r2SCAN gives an O atom (bonded to 3 Ga; 3.53 Å from the defect) at an O vacancy (charge +2; the missing O was bonded to 3 Ga; nearest metals Ga at 1.9 Å, Ga at 2.2 Å, Ga at 2.3 Å, Ga at 3.0 Å and Ga at 3.5 Å) in amorphous GaZnO_x (Ga/Zn = 5/1) (remark: such values missed their lab check; a learned potential made the glass) a ¹⁷O quadrupolar coupling constant C_Q of 3.93 MHz and an EFG tensor asymmetry of 0.87.
r2SCAN gives an O atom (bonded to 4 In; 3.34 Å from the defect) at an O vacancy holding one H (charge -1; as H on metal; the missing O was bonded to 3 In; nearest metals In at 1.7 Å, In at 1.9 Å, In at 2.2 Å, In at 3.3 Å and In at 3.7 Å) in amorphous InZnO_x (In/Zn = 2/1) (remark: such values missed their lab check; a learned potential made the glass; it may ionize in a larger cell; metals trap two of the electrons, and in HSE06 such forms are almost never as stable as charge +1; the sign means little, as η is near 1) a ¹⁷O quadrupolar coupling constant C_Q of -2.04 MHz and an EFG tensor asymmetry of 1.
LAK on r2SCAN geometries gives an O atom (neighbours Zn at 1.90 Å (which has 4 O), Zn at 1.96 Å (4 O), Zn at 1.98 Å (3 O), Zn at 2.01 Å (4 O); H at 2.27 Å; 2.27 Å from the defect) at interstitial H (charge -1; as H on metal; nearest metals Zn at 1.6 Å, Zn at 1.7 Å, Zn at 2.4 Å, Zn at 2.5 Å and In at 3.1 Å) in amorphous In-Zn oxide (In:Zn = 1:5) (remark: such values missed their lab check; a learned potential made the glass; usually not the lowest form at this charge) a ¹⁷O quadrupolar coupling constant C_Q of 1.46 MHz and an EFG tensor asymmetry of 0.66.
r2SCAN gives an O atom (bonded to 3 In and 1 Ga; 3.61 Å from the defect) at interstitial H (charge -1; as H on metal; nearest metals In at 1.7 Å, Ga at 2.6 Å, In at 2.8 Å, In at 3.0 Å and In at 3.4 Å) in amorphous InGaO_x (In/Ga = 2/1) (remark: such values missed their lab check; a learned potential made the glass; usually not the lowest form at this charge; includes a lasting rearrangement of the glass) a ¹⁷O quadrupolar coupling constant C_Q of 3.85 MHz and an EFG tensor asymmetry of 0.24.
HSE06 on r2SCAN geometries predicts that an O atom (bonded to 2 In and 1 Ga; 3.86 Å from the defect) at interstitial H (charge +1; as a hydroxyl; nearest metals Ga at 2.4 Å, Ga at 2.5 Å, In at 2.6 Å, Ga at 2.9 Å and In at 3.3 Å) in amorphous InGaO_x (In/Ga = 1/2) (remark: such values missed their lab check; a learned potential made the glass; includes a lasting rearrangement of the glass) has a ¹⁷O quadrupolar coupling constant C_Q of -4.99 MHz.
LAK on r2SCAN geometries gives an O atom (bonded to 2 In, 1 Ga and 1 Zn; 3.48 Å from the defect) at an O vacancy (charge 0; the missing O was bonded to 1 In and 2 Ga; nearest metals In at 1.4 Å, Ga at 1.8 Å, Ga at 2.3 Å, In at 3.5 Å and In at 3.5 Å) in amorphous In-Ga-Zn oxide (In:Ga:Zn = 3:1:1) (remark: such values missed their lab check; a learned potential made the glass; it may ionize in a larger cell) a ¹⁷O quadrupolar coupling constant C_Q of 2.99 MHz.
r2SCAN predicts that an O atom (bonded to 4 In; 3.78 Å from the defect) at an O vacancy (charge 0; the missing O was bonded to 2 In and 2 Zn; nearest metals In at 1.9 Å, In at 1.9 Å, Zn at 2.2 Å, Zn at 2.3 Å and Ga at 3.4 Å) in a-InGaZnO₄ (cooling rate 3 K/ps) (remark: such values missed their lab check; a learned potential made the glass) has a ¹⁷O quadrupolar coupling constant C_Q of 1.48 MHz and an EFG tensor asymmetry of 0.49.
r2SCAN gives an O atom (bonded to 2 In and 1 Ga; 2.93 Å from the defect) at an O vacancy (charge 0; the missing O was bonded to 1 In and 2 Ga; nearest metals In at 1.3 Å, Ga at 1.6 Å, In at 3.5 Å, Ga at 3.5 Å and Ga at 3.5 Å) in amorphous InGaO_x (In/Ga = 1/1) (remark: such values missed their lab check; a learned potential made the glass; includes a lasting rearrangement of the glass) a ¹⁷O quadrupolar coupling constant C_Q of 5.03 MHz and an EFG tensor asymmetry of 0.44.
LAK on r2SCAN geometries gives an O atom (bonded to 2 Ga and 2 Zn; 3.16 Å from the defect) at an O vacancy holding two H (charge +2; as one H on metal and a hydroxyl; the missing O was bonded to 2 Ga and 1 Zn; nearest metals Ga at 1.5 Å, Zn at 2.4 Å, Ga at 2.5 Å, Zn at 3.1 Å and Zn at 3.3 Å) in amorphous GaZnO_x (Ga/Zn = 1/1) (remark: such values missed their lab check; a learned potential made the glass) a ¹⁷O quadrupolar coupling constant C_Q of -2.65 MHz.
HSE06 on r2SCAN geometries gives an O atom (bonded to 3 Ga; 3.05 Å from the defect) at an O vacancy (charge 0; the missing O was bonded to 2 Ga; nearest metals Ga at 1.4 Å, Ga at 1.6 Å, Ga at 2.7 Å, Ga at 3.6 Å and Ga at 3.6 Å) in amorphous Ga₂O₃ (a-Ga₂O₃) (remark: such values missed their lab check; a learned potential made the glass) a ¹⁷O quadrupolar coupling constant C_Q of 3.96 MHz.
LAK on r2SCAN geometries predicts that an O atom (bonded to 3 In; 2.86 Å from the defect) at an O vacancy holding one H (charge -1; as H on metal; the missing O was bonded to 3 In; nearest metals In at 1.7 Å, In at 1.9 Å, In at 2.2 Å, In at 3.3 Å and In at 3.7 Å) in amorphous In2O3 (remark: such values missed their lab check; a learned potential made the glass; the structure isn't a minimum in HSE06; it may ionize in a larger cell; metals trap two of the electrons, and in HSE06 such forms are almost never as stable as charge +1) has a ¹⁷O quadrupolar coupling constant C_Q of 5.22 MHz.
LAK on r2SCAN geometries predicts that an O atom (bonded to 3 Ga; 2.46 Å from the defect) at an O vacancy holding two H (charge 0; as two H on metals; the missing O was bonded to 3 Ga; nearest metals Ga at 2.0 Å, Ga at 2.1 Å, Ga at 2.5 Å, Ga at 3.4 Å and In at 3.5 Å) in amorphous InGaO_x (In/Ga = 1/5) (remark: such values missed their lab check; a learned potential made the glass) has a ¹⁷O quadrupolar coupling constant C_Q of 4.62 MHz.
r2SCAN gives an O atom (bonded to 4 In; 3.62 Å from the defect) at an O vacancy (charge 0; the missing O was bonded to 4 In; nearest metals In at 2.0 Å, In at 2.1 Å, In at 2.5 Å, In at 2.7 Å and Ga at 3.4 Å) in amorphous indium gallium zinc oxide with an atomic ratio of In:Ga:Zn = 4:1:1 (remark: such values missed their lab check; a learned potential made the glass) a ¹⁷O quadrupolar coupling constant C_Q of 2.28 MHz and an EFG tensor asymmetry of 0.81.
HSE06 on r2SCAN geometries predicts that an O atom (bonded to 3 Ga; 2.28 Å from the defect) at an O vacancy (charge +2; the missing O was bonded to 2 Ga and 2 Zn; nearest metals Ga at 2.1 Å, Zn at 2.2 Å, Ga at 2.4 Å, Ga at 3.5 Å and Zn at 3.5 Å) in amorphous GaZnO_x (Ga/Zn = 2/1) (remark: such values missed their lab check; a learned potential made the glass; includes a lasting rearrangement of the glass) has a ¹⁷O quadrupolar coupling constant C_Q of 4.38 MHz.
r2SCAN with semicore states gives an O atom (bonded to 1 In, 2 Ga and 1 Zn at 1.85 to 2.52 Å) in amorphous indium gallium zinc oxide with an atomic ratio of In:Ga:Zn = 3:2:1 (pristine, quenched model 3) (remark: such values missed their lab check; a learned potential made the glass) a ¹⁷O quadrupolar coupling constant C_Q of 3.78 MHz.
HSE06 on r2SCAN geometries gives an O atom (bonded to 3 In and 1 Zn; to 1 In and 3 Zn without the defect; 1.55 Å from the defect) at interstitial H (charge -1; as a hydroxyl; nearest metals Zn at 2.4 Å, Zn at 2.4 Å, Zn at 2.5 Å, In at 2.5 Å and In at 3.1 Å) in amorphous InZnO_x (In/Zn = 5/1) (remark: such values missed their lab check; a learned potential made the glass; metals trap two of the electrons, and in HSE06 such forms are almost never as stable as charge +1; includes a lasting rearrangement of the glass) a ¹⁷O quadrupolar coupling constant C_Q of 1.88 MHz.